{"formula": "LaCu2", "sg": "P6/mmm", "case": "at 7.5 GPa", "xc": "GGA-PBEsol", "N(E) within ~0.2 eV of E_F [states/eV per atom]": 0.607, "Fermi-surface average of v_F [10⁵ m/s]": 5.269, "free-carrier plasma energy averaged over all directions [eV]": 5.406, "intraband plasma frequency ω_p (E ∥ ab) [eV]": 5.748, "intraband plasma frequency ω_p (E ∥ c) [eV]": 4.649, "directionally averaged resistivity–mean free path product [10⁻¹⁶ Ω m²]": 10.44}
{"formula": "Ag (silver)", "case": "at 3 GPa", "xc": "GGA-PBE", "remark": "doubtful", "N(E) within ~0.2 eV of E_F [states/eV per atom]": 0.258}
{"formula": "cubic niobium carbide", "case": "-1.6% biaxial strain in the (001) plane", "xc": "r2SCAN meta-GGA", "N(E) within ~0.2 eV of E_F [states/eV per atom]": 0.342, "Fermi-surface average of v_F [10⁵ m/s]": 8.594, "free-carrier plasma energy averaged over all directions [eV]": 7.796, "intraband plasma frequency ω_p (E ∥ ab) [eV]": 7.848, "intraband plasma frequency ω_p (E ∥ c) [eV]": 7.692, "directionally averaged resistivity–mean free path product [10⁻¹⁶ Ω m²]": 7.061}
{"formula": "TaNbN (tantalum niobium nitride)", "sg": "P3m1, no. 156", "xc": "r2SCAN meta-GGA", "N(E) within ~0.2 eV of E_F [states/eV per atom]": 0.406, "Fermi-surface average of v_F [10⁵ m/s]": 6.274, "G_VRH [GPa]": 116.0, "Young's modulus E in the Hill approximation [GPa]": 304.4, "single-crystal elastic constant C11 [GPa]": 436.1, "single-crystal elastic constant C12 [GPa]": 130.2}
{"formula": "AuCu3-type ScGa3", "xc": "r2SCAN+rVV10", "N(E) within ~0.2 eV of E_F [states/eV per atom]": 0.409}
{"formula": "Ti-Ta-Rh-Al compound TiTaRhAl", "sg": "P4mm, no. 99", "xc": "LDA+SOC", "N(E) within ~0.2 eV of E_F [states/eV per atom]": 0.648, "Fermi-surface average of v_F [10⁵ m/s]": 2.883}
{"formula": "Ba-Au compound BaAu2", "sg": "P6/mmm, no. 191", "xc": "optB88-vdW", "N(E) within ~0.2 eV of E_F [states/eV per atom]": 0.321, "Fermi-surface average of v_F [10⁵ m/s]": 6.257}
{"formula": "rock salt titanium carbide", "case": "+1.6% biaxial strain in the (110) plane", "xc": "r2SCAN meta-GGA", "N(E) within ~0.2 eV of E_F [states/eV per atom]": 0.132, "free-carrier plasma energy averaged over all directions [eV]": 3.801, "directionally averaged resistivity–mean free path product [10⁻¹⁶ Ω m²]": 23.41, "energy relative to the unstrained structure [meV per atom]": 8.936, "mean in-plane stress σ_∥ (positive = tensile) [GPa]": 8.688}
{"formula": "CoSn", "sg": "Pm-3m", "case": "on the lattice of CoGa", "xc": "DFT-LDA", "N(E) within ~0.2 eV of E_F [states/eV per atom]": 0.656, "Fermi-surface average of v_F [10⁵ m/s]": 4.464, "maximum local spin moment [μB]": 0.000, "free-carrier plasma energy averaged over all directions [eV]": 6.223, "directionally averaged resistivity–mean free path product [10⁻¹⁶ Ω m²]": 6.814}
{"formula": "NbGa2", "sg": "P6/mmm", "xc": "MS2", "N(E) within ~0.2 eV of E_F [states/eV per atom]": 0.518, "Fermi-surface average of v_F [10⁵ m/s]": 4.531}
{"formula": "C1 N2 Zr3", "sg": "I4/mmm, no. 139", "xc": "WC", "N(E) within ~0.2 eV of E_F [states/eV per atom]": 0.270}
{"formula": "C1 Hf2 N2 Ti1", "sg": "P-3m1, no. 164", "xc": "PW91", "N(E) within ~0.2 eV of E_F [states/eV per atom]": 0.338}